First-principles data

Sr3LiAu2Sn3 (space group R32) was studied in HSE06, where its formation energy from the elements equals -0.67 eV atom⁻¹.